When the recoil ejection of CuF from the surface of initially bare Cu(111), then modified (added F: 4.6 per nm²) (kick along the outward normal to the group CuF as a whole with ligands that it shared with its neighbours, which has 9 Cu-Cu and 2 F-Cu bonds to the surface and whose Cu lies 1.45 Å below the highest atom, 0.66 nm² cell at 0 K, one trajectory after a recoil of 5.387 eV) is calculated with r2SCAN molecular dynamics (remark: may be off, as the trajectory didn't conserve energy well), the outward z-displacement of CuF at time 155.03 fs is 3.52 Å.